Simulation summary

r²SCAN run on WMoSO3 (space group Amm2) (remark: doubtful: the cell and its end members may not have kept one structure) finished: ΔE_mix vs. Cmmm WMoO4 and Cmmm WMoS4 = 159.2 meV per atom